CaCu5-type LaNi5 (space group P6/mmm, No. 191), (10-11) slab, terminated by a half-occupied layer of Ni over Ni and Ni and, on the other side, terminated by a half-occupied layer of Ni over LaNi2
functional: r2SCAN
mean specific surface energy: 1.93 J/m²
mean direction-averaged surface stress (tensile positive): 1.7 N/m

Sc4AsTe4 (space group C2/m, No. 12)
functional: r2SCAN+rVV10
N(E_F) with SOC: 0.30 per eV per atom

CaLaPtCu (space group Amm2, No. 38), (011) slab, terminated by a half-occupied layer of La over Ca and, on the other side, terminated by a half-occupied layer of La over Cu
functional: r2SCAN
mean specific surface energy: 1.03 J/m²
mean direction-averaged surface stress (tensile positive): 0.8 N/m

ordered Rb0.5Na0.5ZnP (space group P-3m1, No. 164), V_Rb, in the growth that favours it most
functional: r2SCAN with HSE06 band edges
defect formation enthalpy with the Fermi energy at midgap: 0.14 eV